RbPt3Al4 in P4/mmm by DFT (r2SCAN) -> density 7.63 g/cm³, energy above competing phases 216 meV/atom, cohesive energy 4.76 eV/atom, states at Fermi level 0.39 per eV per atom
cadmium metagermanate ilmenite in R$\bar{3}$ by DFT (r2SCAN) -> density 6.83 g/cm³, energy above competing phases 12 meV/atom, cohesive energy 4.33 eV/atom; vs lab value: CdGeO3 (diopside type, C2/c): density 5.7 g/cm³ (direct density measurement)
CsGeBrCl2 in Cm by r2SCAN+rVV10 -> density 3.69 g/cm³, energy above competing phases 2 meV/atom, cohesive energy 3.27 eV/atom
BaNb$_{2}$O$_{4}$ in Pbcm by DFT (r2SCAN) -> computed band gap 1.0 eV
Ti2Re in P-3m1 by DFT (r2SCAN) -> formation energy -0.3 eV per atom
SrGeP$_{2}$S$_{6}$ in P2$_{1}$ by DFT (r2SCAN) -> electronic permittivity 5.69
IrPS in Pmn21 by r2SCAN, from the elastic constants -> longitudinal sound speed of a polycrystal 6.26 km/s, shear sound speed of a polycrystal 3.63 km/s, Debye temperature from the elastic constants 475 K
lead monoxide in P4/nmm by r2SCAN+rVV10 -> lowest optical vibration at Γ 86 cm⁻¹, highest vibration at Γ, with the longitudinal shift 491 cm⁻¹, least principal static permittivity 8.50
Ce4N4Te3 in Amm2 by r2SCAN with independent particles and r2SCAN's gap -> electronic permittivity by independent particles 31.87, spread of the onset of absorption between polarisations 0.12 eV
Lu2AuN2 in I4/mmm by DFT (r2SCAN) -> formation energy -1.4 eV per atom
YCCl in C2/m by r2SCAN+rVV10 -> least plasma energy over polarisations 0.19 eV, share of sunlight that a flat surface absorbs 51 %, plasmonic quality −ε1/ε2 at 633 nm 0.00, reflectance at 633 nm 38 %, transmittance of daylight through a film 10 nm thick 93 %, contrast of the reflectance between polarisations at 633 nm 83 points
ScCuCd in P$\bar{6}$2m, (10$\bar{1}$1) surface by DFT (PBEsol) -> surface energy 1.4 J/m²
MgMo3SeS3 in P1 by DFT (r2SCAN) -> volume 19 Å³ per atom
La$_{3}$SiCl$_{3}$ in Pm$\bar{3}$m by r2SCAN+rVV10 -> formation energy -2.0 eV per atom
Te3S in P3121 by DFT (r2SCAN) -> magnetic moment 0.0 μB per atom
OsTe2 in Pa-3, element: Te by r2SCAN+rVV10, harmonic -> root-mean-square displacement of Te along one axis at 298 K by r2SCAN with dispersion forces 0.056 Å
PdBi in Cm by DFT (r2SCAN) -> density 12.21 g/cm³, energy above competing phases 42 meV/atom, cohesive energy 3.45 eV/atom, states at Fermi level 0.42 per eV per atom; vs lab value: PdBi (sobolevskite, P63/mmc): density 11.88 g/cm³ (X-ray density)
NaAgCl$_{2}$ in P4/mmm by DFT (r2SCAN) -> electronic permittivity 3.46, lowest optical vibration 54 cm⁻¹, highest vibration at Γ, with the longitudinal shift 235 cm⁻¹, frequency of Ag in step with its own copies 66 cm⁻¹
Li$_{7}$Ge$_{2}$ in P$\bar{3}$m1 by DFT (r2SCAN) -> density 2.37 g/cm³, energy above competing phases 10 meV/atom, cohesive energy 2.44 eV/atom, states at Fermi level 0.23 per eV per atom; vs lab value: Li7Ge2 (Cmmm): density 2.25 g/cm³
IrGa$_{2}$ in Cmcm by PBEsol, Reuss's bound at 300 K -> Reuss bulk modulus at 300 K by PBEsol 170.4 GPa
LiSr$_{3}$TaO$_{6}$ in R$\bar{3}$c by hybrid DFT (HSE06) -> static dielectric constant 23
AgInSnS$_{4}$ in Imma by DFT (r2SCAN) -> volume 23 Å³ per atom
MgZn2P2 in P-3m1 by DFT (r2SCAN) -> electronic permittivity 10.59, lowest optical vibration at Γ 99 cm⁻¹, highest vibration at Γ, with the longitudinal shift 345 cm⁻¹
Na$_{2}$CaSiS$_{4}$ in Pc by r2SCAN+rVV10 -> bulk modulus 38 GPa
Li$_{2}$Hg$_{3}$ in P4/mbm by DFT (r2SCAN) -> share of sunlight that a flat surface absorbs 23 %, plasmonic quality −ε1/ε2 at 300 nm 1.89, reflectance at 300 nm 72 %, transmittance of daylight through a film 10 nm thick 30 %, contrast of the reflectance between polarisations at 300 nm 9 points
1T-rhodium ditelluride in P$\bar{3}$m1 by r2SCAN+rVV10 -> exfoliation energy 44.4 meV/Å²
Hf$_{2}$ZnC in P6$_{3}$/mmc by DFT (PBE) -> volume 17 Å³ per atom
BaSrBi6 in Fm-3m by r2SCAN+rVV10, from the optical spectrum -> plasma energy of the free electrons 6.40 eV
AsO2 in C2/c by r2SCAN with independent particles and G0W0's gap -> electronic permittivity by independent particles 4.53, Abbe number 33.0, spread of the onset of absorption between polarisations 0.45 eV, absorption coefficient at 230 nm 22.86 per μm
KSbO$_{2}$ in Pbcm by hybrid DFT (HSE06) -> computed least direct gap 3.76 eV
PaNi$_{5}$H in F$\bar{4}$3m by DFT (r2SCAN) -> magnetic moment 0.0 μB per atom
GeBrF$_{5}$ in C2/c by r2SCAN+rVV10 -> formation energy -2.0 eV per atom